{"compound": "W2S3Se", "space_group": "Pm", "system": "sheet, 1 layer", "method": "HSE06@PBE", "remark": "doubtful", "ionization energy [eV]": 5.50}